Calculated properties

[revPBE] α-manganese telluride [P63/mmc, hexagonal] (remark: doubtful): mean density of states in a window of roughly ±0.2 eV centred on EF = 0.102 states/eV per atom